LDA run on Zr3SeTe5 (P3m1), +1.6% biaxial strain in (0001), no Poisson relaxation finished: calculated energy gap = 0.00 eV
TPSS run on Sc2CaB2O7 (R32), under 2 GPa finished: mean atomic volume = 15.4 Å3/atom
GGA-PBEsol run on BeCN2 (I-4m2), uniaxial strain ε = +2% along [001] finished: calculated lowest direct band-gap energy E_dir = 3.736 eV
SCAN+rVV10 run on PdV3 (Cmmm) finished: calculated energy gap = 0.00 eV [experimental value: PdV3 (A15, Pm-3n): band gap = 0 eV (a metal, no gap)]